amorphous Ga-Zn oxide (Ga:Zn = 5:1), Ga atom (bonded to 4 O; to 5 O without the defect; 2.54 Å from the defect) at interstitial H (charge -1; as a hydroxyl; nearest metals Ga at 2.4 Å, Ga at 2.5 Å, Ga at 2.6 Å, Ga at 3.1 Å and Ga at 3.2 Å) | DFT (r2SCAN) (remark: such values missed their lab check; a learned potential made the glass; metals trap two of the electrons; includes a lasting rearrangement of the glass) | ⁷¹Ga C_Q: 25.0 MHz | EFG tensor asymmetry: 0.43
amorphous GaZnO_x (Ga/Zn = 2/1), Ga atom (bonded to 4 O at 1.81 to 1.88 Å) (the lower in coupling of 2 such), no defects, quench #5 | HSE06 on r2SCAN geometries (remark: such values missed their lab check; a learned potential made the glass) | ⁷¹Ga C_Q: 10.8 MHz